Calculations on a neutral vacancy on the Ag sublattice in Ag2 S1 Te2 [C2/m] (at the Ag-rich extreme) with r²SCAN+rVV10 yield a defect formation energy of 0.23 eV. Calculations on Pt2 Ta1 W1 [P4/mmm] with r2SCAN yield a volume of 15.7 Å³/atom. Calculations on Ag1 Na1 O16 P6 [P1] with r²SCAN+rVV10 yield a net moment of 0.00 μB/atom. With r²SCAN+rVV10, we obtain for CsCd2F5·2H2O [Immm] an exfoliation energy of 112.1 meV/Å². Experimentally, SiC (3C, F-43m) has an electronic permittivity of 6.38 (infrared transmission). Calculations on SiC [Pnma] (gap: HSE06, wavelength: 589, thickness: 500) with r²SCAN with independent particles and HSE06's gap yield a spread of the onset of absorption between polarisations of 0.09 eV, an absorption coefficient at 589 nm of 0.00 per μm, a limiting solar efficiency of a film 500 nm thick of 0.1 %, an electronic permittivity by independent particles of 6.25 and a Abbe number of 30.4. Calculations on Be3 H1 Mg2 O13 P3 [Ccc2] with r2SCAN yield a density of 2.43 g/cm³ and a cohesive energy of 5.56 eV/atom. With RPBE, we obtain for the Mg2 Ni12 P7 (10-10) surface [P-6] an adsorption energy of C by RPBE of 2.85 eV, an adsorption energy of O by RPBE of -0.58 eV and an adsorption energy of C less that of O by RPBE of 3.43 eV. With r2SCAN, we obtain for the Ga1 N3 Ra3 (1 1 0) surface [P4/mmm] an ionization energy of 2.11 eV.